At the PBEsol level, IrCo₆Pt (P6̄m2) shows a polycrystalline shear modulus in the Voigt-Reuss-Hill approximation of 114.0 GPa, an isotropic Young's modulus in the Voigt–Reuss–Hill (VRH) scheme of 295.4 GPa, a stiffness matrix element C11 of 385.1 GPa, a stiffness matrix element C12 of 183.5 GPa, a stiffness matrix element C13 of 143.8 GPa and a stiffness matrix element C33 of 464.5 GPa.
At the SevenNet-l3i5+D3(BJ) (machine-learned potential) level, Ca6SO2Cl6 (P-31m) shows a polycrystalline shear modulus in the Voigt-Reuss-Hill approximation of 14.66 GPa, an isotropic Young's modulus in the Voigt–Reuss–Hill (VRH) scheme of 38.11 GPa, a stiffness matrix element C11 of 69.86 GPa, a stiffness matrix element C12 of 30.24 GPa, a stiffness matrix element C13 of 15.39 GPa and a stiffness matrix element C33 of 40.45 GPa.
At the PET-OMAD-S (machine-learned potential) level, Ag₂CdGeSSe₃ (Amm2) shows a polycrystalline shear modulus in the Voigt-Reuss-Hill approximation of 15.45 GPa, an isotropic Young's modulus in the Voigt–Reuss–Hill (VRH) scheme of 42.41 GPa, a highest Γ-point phonon frequency of the simulation cell of 331.0 cm^-1, a ΔE relative to the Cm configuration of 2.180 meV per atom, a ν_VRH of 0.373 and a polycrystalline longitudinal sound velocity of 3.683 km s⁻¹.
At the PET-OMat-S (machine-learned potential) level, LaPtSn₂Si (I4mm) (at the lattice parameters of LaPtGe₂Si) shows a polycrystalline shear modulus in the Voigt-Reuss-Hill approximation of 50.39 GPa, an isotropic Young's modulus in the Voigt–Reuss–Hill (VRH) scheme of 138.0 GPa, a stiffness matrix element C11 of 241.4 GPa, a stiffness matrix element C12 of 113.0 GPa, a stiffness matrix element C13 of 162.7 GPa and a stiffness matrix element C33 of 238.8 GPa.